[r²SCAN] triclinic CaDy16ZrSe9S18 in P1 (remark: 4f moments left out): magnetic moment per atom = 0.00 μB per atom
[HSEsol] tetragonal AgScOSe in P4/nmm: magnetic moment per atom = 0.00 μB per atom